First-principles data

Calculations on the (10-10) surface of Mg<sub>6</sub>In<sub>2</sub>Ga (space group #189) (20.8 Å slab) with HSE06 yield a calculated bandgap energy of 0.00 eV.
Calculations on the (110) surface of YHOSe (space group #11) (12.5 Å slab) with HISS yield a calculated bandgap energy of 2.97 eV.
With PBEsol, we obtain for a film with its surfaces parallel to the (110) planes of Ru<sub>3</sub>PtGeSi<sub>3</sub> (around 11 angstroms thick, outermost silicon swapped out for vanadium) a calculated bandgap energy of 0.00 eV.
Calculations on ScNiAl<sub>5</sub> (space group #123) with r²SCAN yield a calculated bandgap energy of 0.00 eV.
Calculations on the (110) surface of Pt<sub>2</sub>Ni<sub>3</sub>B<sub>2</sub> (space group #12) (8.4 Å slab) with HSE06 yield a calculated bandgap energy of 0.00 eV.
With HSE06, we obtain for the (100) surface of Ti<sub>8</sub>In (space group #139) (17.7 Å slab) a calculated bandgap energy of 0.00 eV.
With HSE06+D3, we obtain for a two-dimensional (2D) nanosheet of Mg<sub>2</sub>Al<sub>2</sub>S<sub>2</sub>Se<sub>3</sub> (space group #164) (1 ML) a calculated bandgap energy of 2.52 eV.
With MS0, we obtain for the (10-10) surface of Na6OTe2 (space group P-3m1) (17.6 Å film) a calculated bandgap energy of 1.74 eV.